First-principles data

r2SCAN+rVV10 predicts that the reaction Si3H8(g) → Si2H5* + SiH3* (dissociative adsorption) at the two atoms of one dimer (bare Ge and bare Ge) on Ge(001)-(2×1):Cl surface, apart from the reacting sites (2.56 nm² supercell) (remark: this method missed its lab check on barriers; one fragment hasn't reached its own site) has a barrier height referenced to the adsorbed state of 0.46 eV and an overall activation energy, largest rise from any state to a later one of 0.46 eV.
HSE06-D3(BJ)//r2SCAN+rVV10 predicts that the reaction O-WF5* + H2Se → O-WF4(SeH)* + HF (co-reactant's ligand exchange; following O-H* + WF6 → O-WF5* + HF; the grafted W is bonded to one O of the surface) on α-cristobalite SiO2(101) with 4.9 single silanols per nm² (1.63 nm² cell) (remark: r2SCAN+rVV10 missed its lab check on barriers; a higher saddle may lie on the way) has an E_act (adsorbed reactants → TS) of 1.01 eV, a transition-state energy relative to the separated reactants of 0.55 eV, a reverse activation barrier Ea,r with respect to the adsorbed products of 0.53 eV and an overall barrier Eb (biggest climb from any state to a downstream state, up to and including desorption) of 1.01 eV.